Computed values

Crystal, Space group, Method, Result
SrNi3Zn9, C2/m, r2SCAN meta-GGA, elastic constant C11 189 GPa; elastic constant C12 58.5 GPa; elastic constant C13 67.3 GPa; elastic constant C22 124 GPa; elastic constant C23 90.5 GPa; elastic constant C33 138 GPa
FrAlH2, Cmcm, r2SCAN meta-GGA, dNN(Al–H) 1.67 Å; dNN(Fr–H) 3.08 Å
MgNiO2, "P4/mmm, no. 123", r2SCAN+U, mean atoms-in-molecules (AIM) charge on Mg 1.75 e; mean atoms-in-molecules (AIM) charge on Ni 1.26 e; mean atoms-in-molecules (AIM) charge on O -1.50 e
Sc4PtSnO, "Cmcm, no. 63", r2SCAN meta-GGA, Sc 3d electron count per atom (filled states) 1.8; occupied Sc 3d band center relative to the Fermi level -2.17 eV; Pt 5d electron count per atom (filled states) 9.0; occupied Pt 5d band center relative to the Fermi level -3.41 eV; Sn 5s electron count per atom (filled states) 1.4; occupied Sn 5s band center relative to the Fermi level -7.92 eV
K6Co2O5, P42/mnm, r2SCAN+U, dNN(Co–O) 1.82 Å; dNN(K–O) 2.58 Å
NbPd6Au5, Cmmm, r2SCAN meta-GGA, ρλ figure of merit along the worst transport axis 23.8 ×10⁻¹⁶ Ω m²
Zr2MnOs3, "R-3m, no. 166", r2SCAN meta-GGA, magnetic moment 0.39 μB/atom
Hg3VO2F6, C2/m, r2SCAN+U+rVV10, effective electron mass in the b direction 0.51 mₑ; electron effective mass at 22° from [101] 0.52 mₑ; electron effective mass at 2° from [10−1] 1.5 mₑ
Tl2MnPuCl8, "P2/m, no. 10", r2SCAN+U+rVV10 shifted to the HSE06 gap, theoretical absorption threshold measured from the band-gap energy 0.05 eV; direct optical absorption onset E_onset at 10 μm⁻¹ 4.81 eV; direct optical absorption coefficient α at λ = 589 nm 8.5 per μm; ideal PCE at 0.5 μm absorber thickness (direct transitions only) 31.1 %
C17H12O5, "P-1, no. 2", r2SCAN+rVV10, ΔHf -0.25 eV per atom
Ag4GaAl8, Pm, r2SCAN meta-GGA, dNN(Ga–Al) 2.64 Å; dNN(Ag–Al) 2.70 Å; closest Al–Al contact distance 2.73 Å
C10H10Br4Cl2CuN2, "C2/c, no. 15", r2SCAN+rVV10, spacing between the uppermost valence band and the next one of like spin 0.00 eV
TiV2S6, "C2/m, no. 12", r2SCAN+rVV10, volume per atom 18.6 Å^3/atom
Li3Dy2TmSe6, "C2/m, no. 12", r2SCAN meta-GGA, ΔHf -1.96 eV per atom
Cs2CeIn2As4, C2/m, r2SCAN+rVV10, average electron effective mass 29.00 mₑ
C6H5IN2O2, "P-1, no. 2", r2SCAN+rVV10, elastic constant C44 5.2 GPa; elastic constant C55 15.3 GPa; elastic constant C66 7.9 GPa; elastic constant C14 0.6 GPa; elastic constant C15 -5.6 GPa; elastic constant C16 -5.6 GPa
AgSb2O6, "C2/m, no. 12", r2SCAN meta-GGA, Ag 4d electron count per atom (filled states) 9.4; occupied Ag 4d band centre relative to the VBM -2.67 eV; Sb 5s electron count per atom (filled states) 0.7; occupied Sb 5s band centre relative to the VBM -8.52 eV; Sb 5p electron count per atom (filled states) 1.1; occupied Sb 5p band centre relative to the VBM -5.05 eV
CaPt4Ge2, "P4_2/mnm, no. 136", r2SCAN meta-GGA, ΔHf -0.73 eV per atom
wolframite-type ScNbO4, -, r2SCAN meta-GGA, average Bader volume of Sc 8.5 Å3; average Bader volume of Nb 9.1 Å3; average Bader volume of O 13.1 Å3
LaC2, "C2/c, no. 15", r2SCAN meta-GGA, ρλ figure of merit along the worst transport axis 28.0 ×10⁻¹⁶ Ω m²
Na3Ce2MnSe6, "C2/m, no. 12", r2SCAN+rVV10, ΔHf -1.62 eV per atom
AgZr(BO3)2, "C2/c, no. 15", r2SCAN meta-GGA, spacing between the uppermost valence band and the next one of like spin 0.00 eV
CdInGaTeSe3, "P1, no. 1", r2SCAN+rVV10, E_hull 18 meV atom⁻¹; E_coh 3.16 eV per atom; crystal density 5.40 g cm⁻³; SOC-corrected formation energy -0.643 eV per atom
TiV2Mo, "P4/mmm, no. 123", r2SCAN meta-GGA, interband contribution to ε2 at 0.5 eV 100; interband contribution to ε2 at 0.75 eV 59; interband contribution to ε2 at 1 eV 39; interband contribution to ε2 at 1.25 eV 31; interband contribution to ε2 at 1.5 eV 29; interband contribution to ε2 at 2 eV 25